Calculated properties

We ran SCAN+rVV10 on Hf2Al [P63/mmc] and found that its DOS near E_F (about ±0.2 eV) is 0.814 states/eV per atom.
When MgHg3ZnTe5 [R3m] (at 1.5 GPa) is calculated with DFT (r2SCAN), the unit-cell parameter a is 4.512 angstrom, the lattice parameter c is 55.53 angstrom, the crystal density is 6.766 g/cm³, the mean nearest-neighbor separation is 2.748 angstrom, the distance from zinc to the closest atom in its first coordination shell is 2.639 angstrom and the distance from Zn to its farthest first-shell neighbor is 2.710 angstrom.
When Al7P2As3Sb2 [R3m] is calculated with DFT (r2SCAN) (remark: without LO-TO splitting), the top zone-centre optical mode is 447 cm^-1.
When BaSrCa2Sb2O [I4mm] (-3.6% biaxial strain in the (001) plane) is calculated with rSCAN, the strain energy per atom is 27.86 meV/atom and the average in-plane normal stress (+ tensile, − compressive) is -4.337 GPa.